DFT results

* hexagonal BaO$_3$Ti (P6$_3$/mmc, No. 194): HSE06 with spin-orbit coupling where it matters, at 300 K n-type DOS effective mass m$_d$* at the HSE06 level 0.72 mₑ